## BN (F-43m), N on B's site, charge -1, Cs symmetry
RPBE at r2SCAN's lattice results
⟨d(N–N)⟩ over 2 N neighbors of the defect N: 1.463 angstrom

## the reaction NH3* + O* → NH2* + OH* on Al-terminated NiAl(100)
rev-vdW-DF2 results
transition-state N–H bond length for the bond being broken: 1.41 angstrom
TS H···O distance (bond formation): 1.16 angstrom
absolute value of the transition-state imaginary frequency, frozen slab: 651 1/cm
transition-state net Bader charge of the adsorbate: -1.74 e
ΔZPE‡ (forward): -0.13 eV